HSE06 hybrid DFT gives the (100) face of orthorhombic Al₂Ru₃B₂ (Cmmm) (4.5 Å thick layer) (remark: doubtful: it includes the strain energy of another functional's geometry) a surface energy of 3.09 J/m2.

r2SCAN+SOC predicts that the (010) surface of SrInClBr2 (P21/m) (11.8 Å film) has a surface energy of 0.21 J/m2.

MACE-MPA-0 (machine-learned potential) gives the (10-10) surface of Nb10Ge7 (P-31m) (13.4 Å film) a surface energy of 1.82 J/m2.

r2SCAN meta-GGA gives the (110) face of tetragonal CuAsO₄ (I4₁md) (4.5 Å thick layer) a surface energy of 0.45 J/m2.